DFT results

Lu4SiGe3O14 [R-3m] by WC => orientationally averaged effective hole mass (harmonic average) 1.516 m_e
Pb4ZnS4Te [Imm2] by GAM => orientationally averaged effective hole mass (harmonic average) 0.787 m_e
Zn3PbSe2Te2 [Pm, #6] by BEEF-vdW (remark: doubtful) => orientationally averaged effective hole mass (harmonic average) 0.573 m_e
TiGe3C4 [R3m, #160] by GGA-PBEsol => orientationally averaged effective hole mass (harmonic average) 0.531 m_e, shear modulus (VRH average) 97.78 GPa, E_VRH 248.0 GPa, elastic constant C11 361.1 GPa, elastic constant C12 99.05 GPa
Zr3Si3N8 [R-3m] by TASK => orientationally averaged effective hole mass (harmonic average) 0.572 m_e
Sn2Mg2P3As [C2, #5] by GGA-PBEsol => orientationally averaged effective hole mass (harmonic average) 0.228 m_e, shear modulus (VRH average) 24.66 GPa, E_VRH 64.77 GPa, νH 0.313, longitudinal acoustic velocity (polycrystalline average) 4.950 km/s
LiAgAl2Te3Se [Cm] by GGA-PBEsol => orientationally averaged effective hole mass (harmonic average) 0.561 m_e, shear modulus (VRH average) 15.46 GPa, E_VRH 41.26 GPa, ω_max(Γ) of the simulation cell 378.6 cm⁻¹, mixing energy relative to LiAgAl2Se4 and LiAgAl2Te4 in the I-42m structure 6.787 meV per atom, νH 0.334
RbAuSe2 [P4/mbm] by r2SCAN meta-GGA => orientationally averaged effective hole mass (harmonic average) 4.071 m_e, ω_max(Γ) of the simulation cell 225.0 cm⁻¹